DFT results

wurtzite gallium mononitride, substitutional aluminum impurity at the gallium site complexed with a substitutional calcium impurity at the gallium site (Al_Ga–Ca_Ga), charge 0, spin 1/2, about C1 symmetry, nucleus: Ga with 4 N at 1.92 to 1.98 Å, 1.98 Å from the atom with the most spin by PBEsol on HSE06 geometries → nuclear quadrupole coupling constant (NQCC) of gallium-69 16.5 MHz, atomic spin population (Voronoi partitioning) 0.000 electrons